| Crystal | Symmetry | System | Method | Remark | Calculated E_gap (HOMO-LUMO) [eV] |
|---|---|---|---|---|---|
| SnPbS₂ | #166 | - | HSE06 | - | 0.153 |
| GaIn₄B₂As₇ | #44 | neutral B monovacancy (VB), 28-atom cell | PBEsol | - | 0.000 |
| FeGa3 | P42/mnm | S substituting for Ga (3-fold site), 1 in 24 | r2SCAN+rVV10 | doubtful | 0.089 |
| ordered Cd₀.₅Zn₀.₅S₀.₇₅Te₀.₂₅ | #156 | Se substitutional on Te (SeTe) (next to 1 Cd and 3 Zn), 1 in 6 | HISS | - | 0.757 |